Computed values

α-cristobalite SiO2(101) with 4.9 single silanols per nm², band of the umbrella of CH3 bonded to C (mixed with the bend of CH bonded to two C and Ru; C-C stretch of CH bonded to two C and Ru; 2 modes per cell) at the reacting site before the step O-Ru(EtCp)* + N2H4 → O-Ru(NHNH2)* + EtCpH (earlier: Ru(EtCp)(dmpd) binds at O-H and loses dmpd as Hdmpd; dmpd = 2,4-dimethylpentadienyl), 1.6 nm² cell | r2SCAN+rVV10 (remark: such values missed their lab check in r2SCAN+rVV10) | harmonic band position averaged over modes with intensities as weights: 1396 cm⁻¹